crystal  system  theory  remark  energy of mixing from SnS2 and NbS2 as such sheets [meV/atom]
Nb₃SnS₈  two-dimensional (2D) nanosheet  DFT (r2SCAN)  doubtful: the cell and its end members may not have kept one structure  66.75